{"formula": "Au3Ga3S3Te2Se", "sg": "Cm", "xc": "DFT-PBEsol", "mean distance from the Ga site to its 4 nearest neighbours [Å]": 2.487}
{"formula": "CsGaSe3", "sg": "Cc", "xc": "DFT-HSE06", "mean distance from the Ga site to its 4 nearest neighbours [Å]": 2.413}
{"formula": "In3Ga2As2Sb3", "sg": "Cm", "xc": "DFT-r2SCAN", "mean distance from the Ga site to its 4 nearest neighbours [Å]": 2.615}
{"formula": "GaGeTe3", "sg": "P21/m", "xc": "DFT-PBEsol", "mean distance from the Ga site to its 4 nearest neighbours [Å]": 2.661}